DFT results

TiNb in P4/mmm, (110) surface, 7.2 Å film by WC (remark: doubtful: it includes the strain energy of another functional's geometry) => specific surface energy 2.16 J/m^2
intermetallic Zr4NiGa in I422, neutral vacant nickel site (Va_Ni), calculated in a cell of 24 atoms by GAM => D(E) averaged from about 0.4 eV below to about 0.4 eV above EF 1.174 states/eV per atom
Pb4Se4SnTe in Cm by PET-OMat-S (machine-learned potential) (remark: without LO-TO splitting) => maximum zone-center phonon frequency (no LO-TO splitting) 150 cm^-1
intermetallic ScNiCu in Cmcm by r2SCAN meta-GGA => E_f -0.37 eV per atom